DFT results

r²SCAN on r²SCAN+rVV10 geometries predicts that a free-standing (0001) film of 7 cation layers cut from α (corundum, R-3c) Al2O3 (indexed on a 4.8 × 4.8 × 13.0 Å cell, 2×2 cell, bare, doped with 1 Y for Al per 78 Å² cell, dopants in the outermost cation layer) (remark: the same calculation in r2SCAN+rVV10 missed its lab check) has a segregation energy from the film's middle (negative if favorable) of -2.133 eV per Y.